Simulation summary

According to SevenNet-l3i5 (machine-learned potential), O1 Sn1 [Pmn2_1, No. 31] (remark: doubtful: it includes the strain energy of another functional's geometry) has an energy relative to the Cmc21 structure of -24.59 meV/atom.